r²SCAN predicts that Al on Zn's site next to Mg on Zn's site in wurtzite ZnO (space group P63mc) (charge +1, Cs symmetry, local vibrational mode: the 8th highest of 9, in a phonon gap) has a share of the mode's kinetic energy (on the defect's Al) of 0.22, a share of the mode's kinetic energy (on an O 1.79 Å from the defect's Al, the highest in share of 4 such) of 0.09, a share of the mode's kinetic energy (on an O 1.79 Å from the defect's Al, the 2nd highest in share of 4 such) of 0.09, a share of the mode's kinetic energy (on the defect's Mg) of 0.06, a share of the mode's kinetic energy (on an O 1.79 Å from the defect's Al, the 3rd highest in share of 4 such) of 0.06 and a share of the mode's kinetic energy (on an O 1.79 Å from the defect's Al, the 4th highest in share of 4 such) of 0.06.
r2SCAN on HSE06 geometries gives silver replacing gallium (Ag<sub>Ga</sub>) in ZB GaAs (charge -1, spin 1/2, about C1 symmetry, nucleus: As with 3 Ga at 2.40 to 2.43 Å and 1 Ag at 2.51 Å, 4.09 Å from the atom with the most spin) (remark: sensitive to the k-mesh; the isotropic part lacks core polarization; in a test radical the isotropic part was over 25% off the all-electron value) an isotropic ⁷⁵As hyperfine coupling a of 27.5 MHz and an axial ⁷⁵As hyperfine coupling b (A∥ = a + 2b) of 19.9 MHz.
GGA-PBEsol predicts that substitutional Ta on Al sites at the Σ3 (111)[1-10] STGB in CsCl-structured NiAl (1.76 solute atoms per nm²) (remark: not checked against measurements) has a segregation energy from the same sort of site in bulk NiAl (negative if bound) (most stable site) of -0.66 eV.
RPBE on r2SCAN geometries gives Sb migration by the vacancy mechanism in WSi2 (space group I4/mmm) (on Si's site, paired with a vacancy of Si) (remark: not checked against measurements; activation energies built on it missed their lab check) a migration barrier (within the (001) plane) of 0.98 eV, a upper bound on the migration barrier (in all three dimensions) of 1.77 eV and a top of the highest hop in which the guest moves (above the lowest guest-vacancy pair) of 0.85 eV.
r2SCAN+rVV10 predicts that one triplet O2 molecule in Al<sub>3</sub>O<sub>3</sub>N (amorphous) (remark: not checked against measurements; a learned potential made the glass; the search can miss sites where the gas takes an electron or reacts; for the intact gas, which may also react with the glass; may be too low, as a cell with no path isn't counted; in some cells the gas reacts beyond the saddle, or the gas is partly an ion, which semilocal DFT favours, or some of the gas's spin passes to the glass, or another electronic state may be lower, or the barrier is only a lower bound for its path, or a lower path may be missing) has a barrier to diffusion (highest point of the easiest path through the glass, relative to the lowest site, median over 4 cells) of 3.30 eV and a barrier to diffusion with zero-point energy (highest point of the easiest path through the glass, relative to the lowest site, median over 4 cells) of 3.29 eV.
GGA-PBEsol gives the band of the Si-O stretch of OH bonded to Si (mixed with the motion of the slab's own bonds; the lower in wavenumber of 2 such; 2 modes per cell) at the reacting site after the step O-H* + SiH3(NiPr2) → O-SiH3* + HNiPr2 on a-SiO<sub>2</sub> terminated by OH at an areal density of 4.1 nm⁻² (1.5 nm² cell) (remark: such values missed their lab check in r2SCAN+rVV10; one small patch, and a learned potential made the glass; the product may have lower forms) a harmonic wavenumber (intensity-weighted mean) of 919 cm-1.
r²SCAN predicts that a Zn atom (bonded to 4 O at 1.88 to 2.00 Å) in amorphous In-Ga-Zn oxide (In:Ga:Zn = 1:1:4) (defect-free, quenched sample 6) (remark: such values missed their lab check; a learned potential made the glass) has a quadrupole coupling C_Q of ⁶⁷Zn of -17.3 MHz and a field-gradient asymmetry η of 0.46.
r²SCAN gives an In atom (with a share of the trapped electrons; neighbours O at 2.11, 2.16, 2.20 and 2.21 Å; nearest metal In at 2.71 Å; 2.74 Å from the defect) at interstitial H (charge -1; as a hydroxyl; nearest metals Zn at 2.4 Å, Zn at 2.7 Å, In at 2.7 Å, In at 2.9 Å and In at 2.9 Å) in amorphous In-Ga-Zn oxide (In:Ga:Zn = 3:1:1) (remark: such values missed their lab check, which had only other elements; a learned potential made the glass; metals trap two of the electrons, and in HSE06 such forms are almost never as stable as charge +1; includes a lasting rearrangement of the glass) a quadrupole coupling C_Q of ¹¹⁵In of 372 MHz and a field-gradient asymmetry η of 0.64.